Computed values

Task: estimate the r2SCAN+rVV10 result for cubic HgZn3S4(110) (P-43m, #215).
Answer: E_surf 0.58 J/m²

Task: estimate the HSE06 result for spinel MnRh2O4.
Answer: theoretical bandgap energy 2.76 eV

Q: What does r2SCAN give for ilmenite-type manganese metagermanate (R-3, #148) (gap: HSE06, wavelength: 589, thickness: 500)?
A: The theoretical Kane parameter E_p for the transition across the lowest direct bandgap is 0.12 eV.

Q: What does r2SCANh give for monoclinic In31RhTe16S32 (Cm, #8)?
A: The theoretical bandgap energy is 1.43 eV.

Task: estimate the a fit to the RPA's screening (on r2SCAN's bands) result for CdI2-type zirconium(IV) selenide.
Answer: screening parameter 1.24 Å⁻¹

Experiment gives Pr2O3 (P-3m1) a band gap of 3.8 eV (hexagonal).
Q: What does HSE06 give for hexagonal dipraseodymium trioxide (remark: 4f levels left out)?
A: The theoretical bandgap energy is 5.18 eV.

Q: What does r2SCAN give for LaNi4Rh (Cmmm)?
A: The volumetric mass density is 8.99 g/cm³, the energy relative to competing phases is 6 meV atom⁻¹, the cohesive energy (E_coh) is 4.96 eV per atom and the N(E_F) is 0.77 per eV per atom.

Q: What does r2SCAN give for monoclinic CuTa2Te4 (C2/m, #12)?
A: The net magnetization is 0.00 μB per atom.